We ran MACE-MPA-0 (machine-learned potential) on ZrAuIn2 (P4/mmm) and found that its mean atomic volume is 21.0 A^3/atom.
We ran DFT-PBEsol on Cd4HgS4Te (Imm2) (+1% biaxial strain in the (001) plane) and found that its mean atomic volume is 26.7 A^3/atom.
We ran DFT-PBEsol on ZnHg<sub>5</sub>Se<sub>2</sub>Te<sub>4</sub> (P3m1, No. 156) and found that its ΔE<sub>f</sub> is -0.19 eV atom⁻¹.
When NaPtPO4 (I4/mcm) is calculated with DFT-PBEsol (remark: doubtful), the hole effective mass m<sub>h</sub>* harmonically averaged over directions is 4.749 m₀.
When Heusler MnCo<sub>2</sub>Sb (Fm-3m, No. 225) is calculated with DFT-PBEsol (remark: without LO-TO splitting), the highest Γ-point phonon frequency is 240 1/cm.
When Sc<sub>2</sub>Ca<sub>2</sub>Si<sub>2</sub>O (I4/mmm, No. 139) is calculated with SevenNet-l3i5 (machine-learned potential), the G<sub>Hill</sub> is 35.61 GPa, the modulus of elasticity (Hill average) is 91.58 GPa, the elastic tensor component C<sub>11</sub> is 126.4 GPa, the elastic tensor component C<sub>12</sub> is 70.90 GPa, the elastic tensor component C<sub>13</sub> is 38.73 GPa and the elastic tensor component C<sub>33</sub> is 104.0 GPa.
When ZnInV<sub>4</sub>C<sub>2</sub> (P-6m2, No. 187) is calculated with DFT-r2SCAN, the ΔE<sub>f</sub> is -0.46 eV atom⁻¹.
We ran HSE06+BSE on BaCaW$_2$O$_8$ (I$\bar{4}$, No. 82) and found that its E<sub>b</sub> (lowest direct exciton) is 1.840 eV, its energy of the first bright exciton is 4.125 eV and its refractive index at 589 nm including excitonic effects is 2.019.
We ran DFT-r2SCAN on AlInTiSc (I4/mmm, No. 139) and found that its theoretical electronic band gap is 0.00 eV.
When Mo<sub>2</sub>BSi (P6<sub>3</sub>/mmc, No. 194) is calculated with DFT-r2SCAN, the ρ<sub>calc</sub> is 7.350 g/cm^3, the mean nearest-neighbour distance is 2.287 Å, the unit-cell edge length a is 3.219 Å, the unit cell dimension c is 11.62 Å and the avg. NN distance at the Si site (6 neighbors) is 2.531 Å.
When SrCa2Zr3N6 (C2/m) is calculated with PET-OMat-S (machine-learned potential), the bulk modulus B<sub>0</sub> is 159 GPa.
We ran DFT-PBEsol on V<sub>2</sub>SrBa<sub>2</sub>O<sub>8</sub> (R-3m, No. 166) and found that its conduction-band effective mass is 1.83 m₀.
When NbScGe (P4/nmm, No. 129) is calculated with DFT-HSE06, the density of states within about 0.4 eV of the Fermi energy is 0.629 states/eV per atom.
When BeS (P4<sub>2</sub>/mnm, No. 136) is calculated with DFT-r2SCAN, the largest normal-mode wavenumber at the simulation cell's Brillouin-zone center is 619.7 1/cm.
When NbTaV (Imma) is calculated with SevenNet-0 (machine-learned potential), the S-wave velocity of the polycrystalline material is 1.747 km s⁻¹ and the Debye temperature (elastic) is 229.0 K.
When HfTaNi2Ge4 (P4mm) is calculated with DFT (LDA), the theoretical electronic band gap is 0.00 eV.
We ran DFT-r2SCAN on BiLaO<sub>2</sub>Se (P2<sub>1</sub>/m, No. 11) (-1.5% uniaxial strain along [001]) and found that its frequency of the lowest Γ-point optical mode (negative values denote imaginary frequencies) is 60.27 1/cm, its average high-frequency dielectric constant is 6.493 and its isotropically averaged refractive index n(λ → ∞) is 2.548.
We ran MACE-MPA-0 (machine-learned potential) on Cd<sub>3</sub>MgSTe<sub>3</sub> (P3m1, No. 156) and found that its elastic tensor component C<sub>44</sub> is 9.98 GPa, its isotropic Poisson ratio (VRH) is 0.347, its speed of sound (longitudinal, polycrystalline) is 3.292 km s⁻¹, its S-wave velocity of the polycrystalline material is 1.592 km s⁻¹ and its Debye temperature (elastic) is 165.5 K.
We ran DFT-HSE06 on Cu<sub>4</sub>La (I4/mmm, No. 139) and found that its density of states within about 0.2 eV of the Fermi energy is 0.372 states/eV per atom.
We ran DFT (LDA) on MgCd4Se5 (R3m) (+2.4% biaxial strain in the (0001) plane) and found that its mean atomic volume is 27.9 A^3/atom.
When NdCu2Ge2 (I4/mmm, #139) is calculated with DFT-PBEsol, the density of states within about 0.2 eV of the Fermi energy is 1.234 states/eV per atom, the spin polarization near the Fermi level is 75.58 % and the highest spin moment of any atom is 3.203 Bohr magnetons.
When Y3ZnHgIn (I4/mmm) is calculated with r2SCAN+SOC, the mean atomic volume is 24.9 A^3/atom.
When PbCd<sub>3</sub>Se<sub>4</sub> (Pm-3m, No. 221) is calculated with DFT-HSE06, the density of states within about 0.4 eV of the Fermi energy is 0.103 states/eV per atom, the G<sub>Hill</sub> is 29.13 GPa, the modulus of elasticity (Hill average) is 75.38 GPa, the largest normal-mode wavenumber at the simulation cell's Brillouin-zone center is 138.8 1/cm, the isotropic Poisson ratio (VRH) is 0.294 and the speed of sound (longitudinal, polycrystalline) is 3.708 km s⁻¹.
When NbTaHfC<sub>3</sub> (P4mm, No. 99) is calculated with PET-OMat-S (machine-learned potential) (remark: without LO-TO splitting), the highest Γ-point phonon frequency is 620 1/cm.